| Compound | Space group | Case | Theory | Remark | Result |
|---|---|---|---|---|---|
| NiAl | Pm-3m | Li migration by the vacancy mechanism, on Al's site, paired with a vacancy of Al | optB86b-vdW on r²SCAN geometries | not checked against measurements; an upper bound; activation energies built on it missed their lab check | Em (3D) 1.91 eV; maximum saddle-point energy of the dopant-moving jumps, with the lowest dopant–vacancy pair as zero 1.54 eV |
| ordered Hf0.5Zr0.5O2 | Pc, no. 7 | diffusion of interstitial carbon, an ordered alloy, path: the lowest for long-range travel along one line, charge +4 | DFT (r2SCAN) | not checked against measurements | diffusion barrier 1.07 eV |
| WSi2 | I4/mmm, no. 139 | diffusion of interstitial aluminum | PBEsol on r²SCAN geometries | not checked against measurements | barrier to migration parallel to the (001) plane 0.92 eV; upper bound on the migration barrier for three-dimensional diffusion 3.59 eV |
| β-Si3N4 | P63/m | C migration by the interstitial mechanism, path: the lowest for long-range travel along one line, charge -2 | hybrid DFT (HSE06) | not checked against measurements | diffusion barrier 1.84 eV; migration volume (positive if pressure raises the barrier) -1.8 Å3; ∂Em/∂ε_biax in the (001) plane, tensile strain positive 53 meV/%; lowest (signed) strain coefficient of the migration energy among orientations, under uniaxial tension along [100] -167 meV/%; maximum strain derivative of the migration barrier over orientations, uniaxial stress along [100] (tensile strain positive) 150 meV/% |